DFT results

| compound | case | theory | remark | O 1s core-level binding energy shift relative to the O average in the defect-free film [eV] |
|---|---|---|---|---|
| low-density non-crystalline InGaZnO₄ (mass density 5.53 g/cm³) | O atom (neighbours Ga at 1.83 Å (which has 4 O), Zn at 1.96 Å (4 O), In at 2.06 Å (5 O)), melt-quench model no. 4, without defects | LAK ΔSCF on r2SCAN geometries | not checked against measurements; a learned potential made the glass | -0.26 |